{"formula": "single gas-phase pair of neutral Cl and La atoms", "case": "lowest state found, E_int/Vnn, with Vnn the nuclear repulsion energy", "xc": "scalar-relativistic r2SCAN", "remark": "not checked against measurements; r2SCAN's free La atom has a configuration that isn't the lowest in CCSD(T)", "screening function (1 Å apart)": 0.0120, "screening function (1.1 Å apart)": 0.00895, "screening function (1.2 Å apart)": 0.00651, "screening function (1.3 Å apart)": 0.00467, "screening function (1.4 Å apart)": 0.00331, "screening function (1.5 Å apart)": 0.00225}